When Zn-site Re (ReZn) in ordered Mg0.5Zn0.5O (#26) (chemically ordered alloy) is calculated with DFT-r2SCAN (remark: this charge state isn't settled), the Bader charge of the Re atom in charge state +1 is 1.59 e. When Ga-site Re (ReGa) in ordered Ga0.125Al0.875N (#8) (chemically ordered alloy) is calculated with DFT-r2SCAN, the Bader charge of the Re atom in charge state -2 is 0.24 e. When Re on Al's site in Al2SbAs (P-4m2) (an ordered alloy) is calculated with r²SCAN+rVV10, the Bader charge of the Re atom in charge state +2 is 0.34 e and the Bader charge of the Re atom in charge state 0 is 0.20 e.